Computed values

GeO6Ti2 (C2, monoclinic) was studied in revPBE (remark: doubtful: it includes the strain energy of another functional's geometry), where its ΔE_mix vs. P3221 TiO2 and P3221 GeO2 equals 4.041 meV per atom.